r²SCAN predicts that ZrNb4O8 [P6_3/mmc] has a calculated band gap Eg of 1.0 eV.